DFT results

Within r2SCAN meta-GGA, NbAu3 (space group P4/nmm) is found to have a wavenumber of the lowest-lying optical phonon at the Brillouin zone centre (negative if imaginary) of -44.44 cm-1. LaAuSe2 (space group Pnnm) was studied in r2SCAN+D3(BJ), where its average electron effective mass equals 0.41 m0.